DFT results

[r2SCAN+U shifted to the HSE06 gap] Rb2Li2CoO4 (space group P-1): principal refractive index at 589 nm (30° from b) = 1.83, refractive index at 589 nm in a direction 27° from the a axis = 1.90, n (λ = 589 nm, E nearly ⊥ ab) = 1.96
[r2SCAN+rVV10 shifted to the HSE06 gap] C4H6B12Cs2I12N2 (space group C2/m): refractive index at 589 nm in a direction 57° from the a axis = 1.98, b-axis refractive index at 589 nm = 1.98, n at 589 nm along the indicatrix axis 25° from the crystallographic c axis = 2.01
[r2SCAN+rVV10 shifted to the HSE06 gap] MnS2 (space group P-3m1): n_o(589 nm) = 4.35, c-axis refractive index at 589 nm = 3.63 [experiment: MnS2 (hauerite, Pa-3): refractive index 2.69 (at 671 nm), refractive index 2.69 (single crystal, at 671 nm, lithium light)]
[r2SCAN+rVV10 shifted to the HSE06 gap] RhSbS4 (space group C2/m): refractive index at 589 nm in a direction 43° from the a axis = 3.75, n at 589 nm along the indicatrix axis 32° from the crystallographic c axis = 4.36, b-axis refractive index at 589 nm = 4.43